Calculated properties

r²SCAN predicts that the (101̄1) surface plane of hexagonal AlB₂ (aluminum boride) (#191) (film 6.1 angstroms in thickness) has a mean distance to the closest neighbouring atom of 1.884 angstrom, a geometric slab thickness excluding atomic radii of 4.457 angstrom and a shortest nearest-neighbor distance of 1.701 angstrom. LDA predicts that the (112̄0) surface plane of rhombohedral Co₃AgCu₃ intermetallic (#160) (film 6.4 angstroms in thickness) (remark: doubtful) has a spin polarisation near the Fermi level of -59.04 %. MACE-MPA-0 (machine-learned potential) gives the (100) surface plane of tetragonal LiAgSO₄ (#82) (film 7.6 angstroms in thickness) a γ_surf of 0.29 J/m². MS-B86bl gives a neutral Pb vacancy (next to 3 Se and 3 Te) in Pb4SSeTe2 (R-3m) (32-atom cell, from the pure elements) (remark: doubtful: it includes the strain energy of another functional's geometry) a formation enthalpy of 2.01 eV. N12 gives N substituting for S in Cu2GeSSe2 (Cm) (1 in 6) a substitutional energy of 1.48 eV. MS-PBEl gives Cd3HgS2Te2 (Amm2) a theoretical largest gap near EF of 0.323 eV and a theoretical gap between the highest occupied and lowest unoccupied levels of 0.323 eV. HSE06 gives the (110) surface plane of tetragonal Y₅ScCu₄ intermetallic (#123) (film 9.7 angstroms in thickness) a theoretical energy gap of 0.00 eV. r2SCAN+D4 gives monoclinic GaAlSe₃ (gallium aluminum selenide) (#12) a hole conductivity effective mass (directional harmonic mean) of 1.206 m_0. HISS gives the (110) surface plane of tetragonal ScTi₂Ru₃ intermetallic (#123) (film 8.7 angstroms in thickness) (remark: doubtful) a D(E) averaged from about 0.2 eV below to about 0.2 eV above EF of 0.448 states/eV per atom. PET-MAD-S 1.6 (machine-learned potential) gives TaIr8Al27 (Cm) (close pair) a binding energy Eb of the defect pair (negative for attraction) of -0.652 eV. r²SCAN gives Cs4Au2Cu2TeSe2S (P1) a mean atomic volume of 39.1 Å^3/atom. PBEsol gives Ga incorporated on the Co sublattice (site 1 of 3) in monoclinic FeCo₃B₄ (iron cobalt boride) (#6) (1/12 substitution) a substitutional energy of 2.02 eV. PBEsol predicts that a (100)-cut slab of CuAl₈ intermetallic (slab thickness ca. 8 Å, Miller indices {110} in the underlying cubic lattice, Co substitution at the outermost Al positions) has a mean distance to the closest neighbouring atom of 2.321 angstrom, a separation of the outermost nuclei along the surface normal of 5.929 angstrom and a distance from a substituted site to the nearest host atom in the film of 2.238 angstrom. r²SCAN predicts that a neutral C interstitial in Hf3Zr4N7 (C2/m) (42-atom cell) has a greatest distance moved by any host atom of 1.288 angstrom. r²SCAN gives Au incorporated on the Zn sublattice (site 3 of 5) in monoclinic CdZn₅Se₃Te₃ (#8) (1/15 substitution) a length of lattice vector a of 15.70 angstrom, a unit cell dimension b of 4.229 angstrom, a lattice parameter c of 10.03 angstrom, a doped-site bond distance d_avg, averaged over the 4 nearest neighbours of 2.633 angstrom and a change in average atomic volume of 0.425 %. PBEsol gives the (101̄0) surface plane of rhombohedral Pb₄S₂SeTe (#166) (film 3.7 angstroms in thickness) a theoretical energy gap of 0.53 eV. HSE06 predicts that the (010) surface plane of monoclinic La₃NPSb (#11) (film 12.9 angstroms in thickness) has a valence band maximum below the vacuum level of 3.20 eV. r²SCAN predicts that the (101) surface of FeRh3Al2 (P4/mmm) (5.6 Å film) has an E_vac − EF of 4.19 eV. rVV10 predicts that Pt incorporated on the Ag sublattice in cubic MgY₂Ag intermetallic (#225) (1/8 substitution) has a D(E) averaged from about 0.4 eV below to about 0.4 eV above EF of 1.010 states/eV per atom. LDA gives an isolated sheet of trigonal In₃SeF₇ (#156) (layer count 2) a cleavage energy of 0.11 J/m². r²SCAN predicts that Si substituting for Mo in MoAs2 (C2/m) (1 in 12) has a substitutional energy of 2.94 eV. HSE06 predicts that the (110) surface plane of tetragonal Sc₅Ru₄In intermetallic (#123) (film 6.8 angstroms in thickness) has an E_vac − EF of 4.17 eV. LDA predicts that Sb incorporated on the Te sublattice (4-fold site) in monoclinic Sc₄GeTe₄ (#12) (1/24 substitution) (remark: doubtful: it includes the strain energy of another functional's geometry) has a substitutional energy of 1.57 eV. HSE06 gives the (112̄0) surface plane of rhombohedral HgZn₄Se₂Te₃ (#160) (film 8.5 angstroms in thickness) a valence band maximum below the vacuum level of 5.80 eV.